Q: What does CAM-B3LYP give for a neutral Ga vacancy (VGa) in monoclinic GaAlBN3 (P21) (36 atoms per supercell)?
A: The theoretical max. energy gap near EF is 3.236 eV, the theoretical E_LUMO − E_HOMO is 3.056 eV, the M_tot per cell is 3 μB and the maximum local spin moment is 0.552 μB.

Q: What does HSE06 hybrid DFT give for In5AlSb6 (P3m1)?
A: The theoretical max. energy gap near EF is 0.510 eV and the theoretical E_LUMO − E_HOMO is 0.510 eV.

Q: What does DFT (PBEsol) give for monoclinic SrYBS4 (P21/m)?
A: The theoretical max. energy gap near EF is 1.537 eV and the theoretical E_LUMO − E_HOMO is 1.537 eV.

Q: What does RS-DDH give for 2H delafossite copper aluminum dioxide?
A: The theoretical max. energy gap near EF is 3.738 eV and the theoretical E_LUMO − E_HOMO is 3.738 eV.